Relaxed structures from a DFT study of these cases:
- bulk wurtzite AlN; stress-free
- bulk CsCl-type IrAl; stress-free
- a shorted capacitor of wurtzite AlN (0001) between IrAl(110) electrodes; 8 cation planes thick, CsCl-type IrAl strained to fit the film, abrupt single-domain model

They can include metastable forms, forms that only their symmetry keeps from distorting, and reference structures, such as a clean host or a free molecule. Many lattices were held, and may come from another functional. Learned potentials proposed many of the starting structures, and made any amorphous part.

A periodic stack of film and electrode (110 Al, 30 Ir and 80 N atoms), relaxed in r2SCAN+rVV10 with its third lattice vector free:
220
Lattice="0 5.3705 0 -15.5034 0 0 2.0035 1.8926 30.6517" pbc="T T T"
Al -13.831 2.579 0.02
Al -10.761 2.63 0
Al -15.351 5.254 0.052
N -4.535 2.598 1.808
N -6.106 5.294 1.842
N -3.014 5.292 1.816
N -13.842 2.602 1.92
N -10.764 2.596 1.885
N -7.648 2.584 1.867
N -1.454 2.585 1.871
N -12.293 5.288 1.894
N -9.214 5.287 1.886
N 0.099 5.289 1.923
Al -4.558 0.818 2.434
Al -6.098 3.486 2.422
Al -3.001 3.494 2.435
Al -13.841 0.813 2.49
Al -10.756 0.811 2.487
Al -7.661 0.808 2.462
Al -1.46 0.805 2.47
Al -12.3 3.503 2.487
Al -9.198 3.488 2.453
Al 0.103 3.485 2.478
N -4.55 0.811 4.327
N -6.094 3.493 4.323
N -3.003 3.499 4.33
N -13.853 0.806 4.38
N -10.753 0.81 4.375
N -7.65 0.803 4.352
N -1.461 0.807 4.356
N -12.301 3.497 4.379
N -9.201 3.49 4.352
N 0.094 3.49 4.368
Al -7.647 2.598 4.931
Al -4.55 2.6 4.932
Al -1.457 2.599 4.949
Al -9.202 5.28 4.947
Al -6.098 5.281 4.93
Al -3.007 5.284 4.944
Al -13.855 2.599 4.962
Al -10.751 2.6 4.959
Al -12.303 5.285 4.969
Al 0.095 5.282 4.955
N -10.754 2.598 6.849
N -7.648 2.598 6.828
N -4.549 2.596 6.825
N -1.456 2.597 6.841
N -9.202 5.281 6.84
N -6.096 5.281 6.824
N -3.003 5.281 6.835
N 0.093 5.283 6.847
N -13.858 2.598 6.855
N -12.307 5.283 6.858
Al -13.86 0.807 7.445
Al -10.754 0.807 7.438
Al -7.648 0.806 7.42
Al -4.55 0.807 7.427
Al -1.454 0.808 7.44
Al -12.306 3.491 7.444
Al -9.202 3.49 7.429
Al -6.098 3.492 7.423
Al -3.002 3.493 7.435
Al 0.094 3.494 7.444
N -13.862 0.806 9.338
N -10.758 0.804 9.328
N -7.65 0.803 9.312
N -4.548 0.81 9.319
N -1.451 0.811 9.335
N -12.309 3.489 9.336
N -9.206 3.486 9.319
N -6.097 3.493 9.314
N -2.999 3.496 9.325
N 0.095 3.496 9.338
Al -13.86 2.596 9.932
Al -10.759 2.594 9.921
Al -7.65 2.595 9.897
Al -4.546 2.599 9.914
Al -1.452 2.6 9.935
Al -12.311 5.28 9.925
Al -9.205 5.279 9.902
Al -6.097 5.284 9.908
Al -2.999 5.284 9.923
Al 0.095 5.283 9.941
N -13.864 2.595 11.826
N -10.762 2.591 11.817
N -7.649 2.596 11.783
N -4.542 2.602 11.806
N -1.454 2.604 11.831
N -12.313 5.279 11.817
N -9.206 5.275 11.789
N -6.095 5.287 11.802
N -2.998 5.287 11.815
N 0.093 5.285 11.841
Al -13.854 0.808 12.432
Al -10.755 0.792 12.397
Al -7.66 0.806 12.369
Al -4.542 0.815 12.404
Al -1.459 0.816 12.431
Al -12.317 3.491 12.416
Al -9.199 3.484 12.38
Al -6.1 3.489 12.377
Al -3.001 3.505 12.425
Al 0.098 3.492 12.437
N -7.669 6.172 14.25
N -12.32 3.488 14.31
N -9.192 3.467 14.267
N -6.102 3.49 14.263
N -3.006 3.52 14.325
N 0.102 3.494 14.338
N -10.744 6.145 14.287
N -13.847 6.178 14.331
N -4.545 6.194 14.299
N -1.467 6.199 14.328
Al -10.757 2.578 14.834
Al -6.117 5.291 14.813
Al -7.637 2.577 14.862
Al -4.557 2.618 14.894
Al -1.463 2.621 14.936
Al -9.187 5.245 14.869
Al -12.293 5.275 14.922
Al 0.086 5.299 14.905
Al -13.853 2.588 14.951
Al -3.008 5.304 14.951
N -10.759 2.554 16.692
N -6.143 5.316 16.673
N -7.604 2.563 16.76
N -4.586 2.633 16.797
N -1.469 2.667 16.834
N -9.159 5.176 16.776
N -12.254 5.28 16.832
N 0.06 5.315 16.781
N -13.849 2.574 16.881
N -3.034 5.334 16.878
Al -9.208 3.337 17.333
Al -4.654 6.202 17.346
Al 0.115 3.545 17.401
Al -6.121 3.587 17.356
Al -10.636 6.18 17.354
Al -12.247 3.468 17.466
Al -3.046 3.516 17.514
Al -13.859 6.098 17.469
Al -7.664 6.153 17.454
Al -1.453 6.252 17.498
Ir -9.177 1.608 19.692
Ir -6.164 5.072 19.769
Al -14.162 2.422 19.907
Al -6.189 2.395 19.939
Ir -11.678 3.348 19.901
Al -8.969 4.267 19.871
Ir 1.284 5.101 19.877
Al -11.68 5.988 19.89
Ir -1.186 1.49 19.991
Ir -3.617 3.266 20.009
Al -1.235 4.234 20.013
Al -3.648 5.958 19.987
Al -7.656 6.02 21.699
Al -10.264 2.431 21.807
Ir -7.646 3.311 21.838
Al -12.899 4.223 21.866
Al -5.025 4.214 21.929
Ir -10.244 5.126 21.871
Ir -12.864 1.515 21.971
Ir -5.022 1.524 22.028
Ir 0.062 3.3 22.045
Al 0.079 5.989 21.965
Al -2.465 2.412 22.063
Ir -2.491 5.113 22.162
Ir -8.966 1.541 23.833
Al -6.398 2.446 23.93
Ir -11.509 3.34 23.879
Al -8.963 4.233 23.869
Ir -6.418 5.116 23.883
Al -11.513 5.997 23.918
Al 1.413 2.406 24.016
Ir 1.408 5.063 23.973
Ir -1.175 1.519 24.137
Ir -3.785 3.34 24.179
Al -1.189 4.217 24.163
Al -3.768 6.008 24.219
Al -10.247 2.396 25.919
Ir -7.772 3.341 25.875
Ir -10.226 5.109 25.941
Al -7.767 6.058 25.89
Ir -12.728 6.876 25.916
Al -12.712 4.173 25.983
Al -5.321 4.215 26.037
Al 0.326 5.94 26.047
Ir -5.345 1.628 26.054
Ir 0.223 3.267 26.106
Al -2.327 2.524 26.216
Ir -2.161 5.103 26.408
N -3.466 6.755 27.187
Ir -6.74 5.217 27.932
Ir -8.989 6.95 27.923
Ir -11.486 3.169 27.954
Al -9.033 4.059 27.975
Ir 1.795 5.199 28.004
Al 1.597 2.606 28.133
Al -6.303 2.659 28.16
Al -4.187 5.38 28.218
Al -11.246 5.819 28.225
Ir -0.56 6.743 28.165
Al -0.818 4.219 28.331
Ir -2.728 2.75 28.901
N -8.749 2.734 30.002
N -5.726 2.672 30
N 0.629 2.662 29.976
N -10.328 5.431 30.04
N -0.903 5.389 29.977
N -11.832 2.709 30.141
N -7.2 5.378 30.137
N -4.132 5.379 30.086
N -13.353 5.383 30.177
Al -2.537 4.527 30.545
Al -5.682 4.458 30.606
Al 0.639 4.488 30.636
Al -10.28 7.215 30.638
Al -7.242 7.154 30.642
Al -4.181 7.157 30.61
Al -1.038 7.221 30.576
